DFT results

1. fluorinated α-Al2O3(0001), with 15.3 bridging F per nm², then modified (O replaced by 2 F: 2.9 per nm²), recoil ejection of AlF from the surface, outward-normal kick to AlF (5× Al-F surface bonds, Al at −1.35 Å relative to the highest atom), 1.37 nm² cell area, 0 K, one trajectory, 6.767 eV recoil, fragment comprising the kicked atoms and ligands that remained bound to them, less any that dissociated: r2SCAN molecular dynamics (remark: may be off, as the trajectory didn't conserve energy well) kinetic energy of the departing fragment along the normal (at 164.28 fs) 0.67 eV, kinetic energy of the departing fragment along the normal (at 221.28 fs) 0.10 eV
2. fluorinated rutile GeO2(110), with 5.6 terminal F and 5.6 bridging F per nm², recoil ejection of GeF from the surface, 18.0 eV recoil along the outward surface normal applied to GeF as a unit, bridging ligands included, 4 Ge-O, 1 Ge-F and 1 F-Ge surface bonds, Ge 1.96 Å beneath the topmost atom, 1.07 nm² supercell, T = 0 K, single MD trajectory, fragment taken as the kicked atoms with any ligands carried along, less any that detached: r2SCAN molecular dynamics kinetic energy of the departing fragment along the normal (at 101.33 fs) 2.12 eV